We ran r2SCAN on HSE06 geometries on C at the O position neighboring Sr at the Hf position (C_O–Sr_Hf) in ordered Hf0.5Zr0.5O2 (space group Pc, No. 7) (polar orthorhombic phase, Hf and Zr in alternate (001) planes, charge -1, spin 1/2, on the O site with 2 Hf and 1 Zr at a mean 2.11 Å, about C1 symmetry, nucleus: Zr with 7 O at 2.05 to 2.30 Å, 3.55 Å from the atom with the most spin) (remark: the isotropic part is numerically unsure by about 3 MHz; the isotropic part lacks core polarization; in a test radical the isotropic part was over 25% off the all-electron value) and found that its ⁹¹Zr isotropic hyperfine coupling constant is -5.06 MHz.
We ran DFT-HSE06 on Ru at the Zr position (Ru_Zr) in m-ZrO2 (charge -3, spin 1/2, about C1 symmetry, nucleus: Zr with 7 O at 1.98 to 2.30 Å, 3.65 Å from the atom with the most spin) (remark: hardly checked against measurements for such a metal; this charge is never the stable one; the isotropic part is numerically unsure by about 3 MHz; the isotropic part lacks core polarization) and found that its ⁹¹Zr isotropic hyperfine coupling constant is 2.50 MHz.